Computed values

BEEF-vdW run on AuNa3O (Pm-3m), +1% (001) biaxial strain finished: theoretical E_g = 1.05 eV
r2SCAN run on CdLaPt2Al2 (P-3m1) finished: theoretical E_g = 0.00 eV
ωB97X run on BIn2P3 (Imm2) (remark: doubtful: the run may have ended in a false, metastable or unconverged electronic or spin state) finished: theoretical E_g = 5.51 eV
r2SCAN+rVV10 run on CoCs2FS2 (P-3m1), +1.5% uniaxial deformation along [0001] finished: theoretical E_g = 1.36 eV
LAK run on NaCuAl2Se4 (I-4) finished: theoretical E_g = 2.06 eV
PBEsol run on TaSn (Cmmm) finished: theoretical E_g = 0.00 eV
HSE06 run on BaCaOS (P63mc) finished: theoretical E_g = 4.49 eV
r2SCAN run on ClILi2 (I-42d) finished: theoretical E_g = 5.09 eV